{"compound": "lanthanum oxyorthosilicate", "space_group": "P2₁/c", "system": "Nb(Si) center, 1 out of 4", "method": "PBEsol", "total spin magnetic moment of the cell [μB]": 1, "largest local magnetic moment (spin contribution) [μB]": 0.274}
{"compound": "monoclinic aluminum niobate", "system": "Sn(Nb) center, doped with 25% tin", "method": "PBEsol", "total spin magnetic moment of the cell [μB]": 1, "largest local magnetic moment (spin contribution) [μB]": 0.489}
{"compound": "zinc metagermanate ilmenite", "system": "Nb(Ge) center, doped with 25% niobium", "method": "PBEsol", "remark": "doubtful", "total spin magnetic moment of the cell [μB]": 0.366, "largest local magnetic moment (spin contribution) [μB]": 0.174}
{"compound": "MnPt₈", "space_group": "I4/mmm", "system": "Ni(Pt) center (next to 1 Mn and 11 Pt), 1 out of 24", "method": "r2SCAN", "remark": "doubtful", "total spin magnetic moment of the cell [μB]": 16.9}
{"compound": "Cs₃GeF₇", "space_group": "P4/mbm", "system": "Csᵢ× center, supercell size: 44 atoms", "method": "r2SCAN+D3(BJ)", "total spin magnetic moment of the cell [μB]": 1, "largest local magnetic moment (spin contribution) [μB]": 0.213}
{"compound": "ScAu3O6", "space_group": "P-1", "system": "P substituting for O (site 2 of 3), 8.33% P", "method": "r2SCAN", "total spin magnetic moment of the cell [μB]": 1, "largest local magnetic moment (spin contribution) [μB]": 0.426}
{"compound": "In6GaPAs6", "space_group": "Imm2", "system": "Mg substituting for In (site 4 of 6), 1 in 12", "method": "HSE06", "remark": "doubtful", "total spin magnetic moment of the cell [μB]": 0.000, "largest local magnetic moment (spin contribution) [μB]": 0.000}
{"compound": "U₃Pd₃Sb₄", "space_group": "I4̄3d", "system": "As(Sb) center, 1 out of 16", "method": "rVV10", "total spin magnetic moment of the cell [μB]": 24, "largest local magnetic moment (spin contribution) [μB]": 1.925}
{"compound": "MgCd₃STe₃", "space_group": "R3m", "system": "V(Cd)× center (next to 1 S and 3 Te), supercell size: 32 atoms", "method": "LDA", "remark": "doubtful", "total spin magnetic moment of the cell [μB]": 0.116, "largest local magnetic moment (spin contribution) [μB]": 0.018}
{"compound": "Li₂CdSiO₄", "space_group": "Pmn2₁", "system": "In(Si) center, 1 out of 4", "method": "SOGGA", "total spin magnetic moment of the cell [μB]": 1, "largest local magnetic moment (spin contribution) [μB]": 0.162}
{"compound": "Cs₂ZrCl₄Br₂", "space_group": "C2/m", "system": "V(Cs)× center, supercell size: 36 atoms", "method": "r2SCAN+rVV10", "total spin magnetic moment of the cell [μB]": 1, "largest local magnetic moment (spin contribution) [μB]": 0.083}
{"compound": "RbScTl₂I₆", "space_group": "R3", "system": "V(I)× center (site 2 of 2), supercell size: 30 atoms", "method": "PBEsol", "total spin magnetic moment of the cell [μB]": 1, "largest local magnetic moment (spin contribution) [μB]": 0.398}